PBEsol run on single tungsten adatom on Cu(111) whose surface layer is a quarter Zn (remark: the same calculation in r2SCAN+rVV10 missed its lab check on metal adatoms; the added element's arrangement is assumed) finished: adatom adsorption energy, E_ads = E(slab+atom) − E(slab) − E(atom) = -3.751 eV